Formula, Space group, Method, Remark, Result
V₁₂RhSi₃ (vanadium rhodium silicide), Pmmm, r2SCAN meta-GGA, "metallic, and in good metals electrons carry most of the heat", B/G 2.08; speed of longitudinal sound waves 7.39 km s⁻¹; transverse sound velocity 4.00 km s⁻¹; mean acoustic wave velocity 4.46 km s⁻¹; characteristic Debye temperature Θ 566 K; minimum lattice thermal conductivity κ_min 1.6 W/(m·K)
RbCuF₄ (rubidium copper fluoride), P2₁/c, r2SCAN meta-GGA, -, CBM effective mass 1.80 mₑ